diffusion of Ta within the plane of the Σ3 (111)/[1-10] symmetric tilt GB of FCC Cu | DFT-r2SCAN (remark: this method missed its lab check) | migration barrier of the pair of substitutional Ta and a vacancy on Cu sites (along [1-10]): 0.75 eV | migration barrier of the pair of substitutional Ta and a vacancy on Cu sites (along [11-2]): 0.75 eV